Calculated properties

According to r2SCAN molecular dynamics, a recoiling Sb atom in Sb2Te3 (tetradymite structure, bonded to 6 Te, 140-atom cell at 0 K, at r2SCAN+rVV10's lattice, kicked along [-0.07 1 -0.93 -0.04], 44° from pointing at a bonded neighbour, on a line that passes 2.0 Å from the Sb atom 3.8 Å ahead) (remark: not checked against measurements) has a stored defect energy after relaxation (9.95 eV PKA) of 2.71 eV.

At the HSE06 hybrid DFT level, a Pt-on-Ti substitution (Pt$_{\mathrm{Ti}}$) in rutile (TiO$_{2}$) (charge +2, spin 1, about C1 symmetry, nucleus: O with 1 Pt at 1.91 Å and 2 Ti at 2.14 to 2.16 Å, with the most spin, mean of 2 alike) shows a ¹⁷O A$_{iso}$ of -23.8 MHz, a ¹⁷O dipolar hyperfine coupling T (A∥ = a$_{iso}$ + 2T) of -48.1 MHz, a ¹⁷O NQCC of 8.32 MHz, a η$_{EFG}$ of 0.55, a local spin population from Voronoi analysis of 0.614 electrons and a s-orbital spin population in the atom's PAW sphere of 0.010 electrons.

According to RPBE//r2SCAN+rVV10, the reaction SiCl4(g) + H* → SiCl3* + HCl(g) (exchange with a surface group; the two bonds swap partners) at a surface Sn atom next to Ge on H/Ge(001)-(2×1) (2.56 nm² cell) (remark: not checked against measurements) has a reaction energy with both reactants and products at infinite separation of 0.54 eV.

According to rev-vdW-DF2, the reaction Rh(cod)(Cp)* + H* → Rh(cod)* + CpH* on Rh(100) (cod: 1,5-cyclooctadiene) (remark: this method puts whole depositions too far uphill) has an energy of reaction with all species adsorbed separately of -1.80 eV.

According to harmonic transition-state theory on optB88-vdW//rev-vdW-DF2, the reaction Al(EtCp)Cl2* → Al(EtCp)Cl* + Cl* on Al/Ru-terminated RuAl(110) (remark: the same calculation in rev-vdW-DF2 missed its lab check on barriers) has a log10 of the reactive sticking probability at 300 °C of 0.0.

According to LAK on r2SCAN geometries, an O atom (bonded to 1 In and 3 Zn; 2.85 Å from the defect) at an O vacancy holding one H (charge -1; as H on metal; the missing O was bonded to 1 In and 3 Zn; nearest metals Zn at 1.9 Å, Zn at 2.1 Å, Zn at 2.1 Å, In at 2.2 Å and Zn at 3.1 Å) in a-In-Zn-O (cation ratio In:Zn = 1:3) (remark: such values missed their lab check; a learned potential made the glass; it may ionize in a larger cell; metals trap two of the electrons, and in HSE06 such forms are almost never as stable as charge +1) has a C_Q(¹⁷O) of 2.31 MHz.

At the HSE06 hybrid DFT level, a defect pair of an O-on-N substitution and an O-on-N substitution (O$_{\mathrm{N}}$–O$_{\mathrm{N}}$) in w-AlN (charge -1, spin 1/2, about C1 symmetry, nucleus: N with 4 Al at 1.87 to 1.93 Å, 1.93 Å from the atom with the most spin) (remark: this charge is never the stable one) shows an isotropic ¹⁴N hfcc of 27.2 MHz, a ¹⁴N anisotropic hyperfine constant b (A∥ = a + 2b) of 1.85 MHz, a ¹⁴N NQCC of 0.20 MHz, a η$_{EFG}$ of 0.66, a local spin population from Voronoi analysis of 0.049 electrons and a s-orbital spin population in the atom's PAW sphere of 0.009 electrons.

At the binary-encounter-Bethe (BEB) theory on G0W0 levels//ωB97X-D3(BJ) level, gaseous Cr(CO)5(NCMe) (name: (acetonitrile)pentacarbonylchromium) (remark: not checked against measurements) shows a total electron-impact ionization cross section Q$_{ion}$(50 eV) of 23.8 Å², a total electron-impact ionization cross section Q$_{ion}$(70 eV) of 26.3 Å², a total electron-impact ionization cross section Q$_{ion}$(100 eV) of 26.6 Å², a total electron-impact ionization cross section Q$_{ion}$(200 eV) of 22.6 Å², a total electron-impact ionization cross section Q$_{ion}$(500 eV) of 14.0 Å² and a total electron-impact ionization cross section Q$_{ion}$(1000 eV) of 8.70 Å².

At the r2SCAN+rVV10 level, a 6-layer stack of BN in Ab Ca Bc Ca Ab Bc stacking (sites lettered from the bottom, anions in capitals) (remark: not checked against measurements) shows a fraction of the CBM state localized on layer 5 from the bottom of 38 % and a fraction of the CBM state localized on layer 6 from the bottom of 26 %.

At the r2SCAN with semicore states level, an O atom (bonded to 3 Ga at 1.83 to 2.00 Å) in a-In-Ga-O (cation ratio In:Ga = 1:5) (defect-free, quenched sample 3) (remark: such values missed their lab check; a learned potential made the glass) shows a C_Q(¹⁷O) of 4.26 MHz.

At the r2SCAN meta-GGA level, a Ga atom (bonded to 4 O; 2.70 Å from the defect) at interstitial H (charge -1; as H on metal; nearest metals Zn at 1.6 Å, Ga at 1.8 Å, Ga at 2.7 Å, Ga at 2.8 Å and Ga at 2.8 Å) in a-Ga-Zn-O (cation ratio Ga:Zn = 5:1) (remark: such values missed their lab check; a learned potential made the glass; usually not the lowest form at this charge) shows a NQCC C_Q for Ga-71 of 8.3 MHz and a quadrupolar asymmetry of 0.10.

According to one-shot HSE06 on r2SCAN+rVV10 orbitals and geometries, an unsupported (112) nanosheet comprising 8 cationic layers of t-ZrO$_{2}$ (P42/nmc) (indexed on a 3.6 × 3.6 × 5.2 Å cell, with 3 HCl taken up on each face per 37 Å² cell) (remark: not checked against measurements; the bare film is only metastable; it may have no barrier to the lower form; only metastable) has a mean HCl uptake energy per molecule, relative to the adsorbate-free film (negative if downhill) of -1.422 eV.